According to rSCAN, Hf2Cr3N5 (I4/mmm) (remark: not the ground state) has a magnetic moment of 0.9 μB per atom. At the GGA-PBE level, VRb₄S₄ (P4̄3m) shows a magnetic moment of 0.1 μB per atom. According to LDA, CrInF₄ (P4̄3m) has a magnetic moment of 0.5 μB per atom. According to GGA-PBE, CuNi₂Co (C2/m) (under biaxial strain of +2% in the (001) plane, other dimensions fixed) has a magnetic moment of 0.7 μB per atom. At the GGA-PBE level, CoTiGe (P6̄2m) (+1.5% (0001) biaxial strain) shows a magnetic moment of 0.1 μB per atom. At the rSCAN level, ReWS₄ (P6̄m2) (under 1 GPa pressure) shows a magnetic moment of 0.1 μB per atom. At the GGA-PBE level, ZrMnAuIn (P4mm) shows a magnetic moment of 0.7 μB per atom. According to HSEsol, MoLa₂MgO₆ (R3̄) has a magnetic moment of 0.2 μB per atom.